1. Nb5MoPt2 [P-4m2, no. 115]: r2SCAN meta-GGA electronic density of states near the Fermi level (within about 0.4 eV) 1.030 states/eV per atom, excess enthalpy over a mechanical mixture of Pm-3n Mo3Pt and Pm-3n Nb3Pt -4.531 meV per atom